With ωB97X-D3(BJ), we obtain for the pre-reaction complex of the gas-phase ligand exchange ZrH2Cl2 + BH3 → ZrH3Cl + BH2Cl (in the singlet electronic state) a r_Zr–Cl (bond cleaved in the reaction) of 2.33 Å, a Mayer bond order (MBO) of the Zr–Cl bond cleaved during the reaction of 1.12, a r_B–H (bond cleaved in the reaction) of 1.25 Å, a Mayer bond order (MBO) of the B–H bond cleaved during the reaction of 0.71, a distance between the Zr and H atoms that become bonded in the reaction of 2.10 Å and a MBO(Zr–H) for the bond formed during the reaction of 0.26.